Calculated properties

Formula & Space group & System & Method & Remark & Result \\
\hline
Ba3 Ga4 O9 & No. 2 & (010)-oriented surface & DFT (r2SCAN) & - & surface formation energy 0.92 J/m^2 \\
P6/mmm titanium diboride (10$\bar{1}$2)/Pbca palladium diselenide (001) stack & - & - & r2SCAN+rVV10 & this method failed a lab check: work of separation & interface separation energy 2.74 J/m^2 \\